DFT results

crystal; case; method; remark; energy of the heaped or upright form less the flat-lying form [eV]
Rh_3 cluster on monolayer MoSe2; unreacted with the surface; PBEsol; "the same calculation in r2SCAN+rVV10 missed its lab check; rests on an intact structure that is metastable against reacting with the surface"; 0.47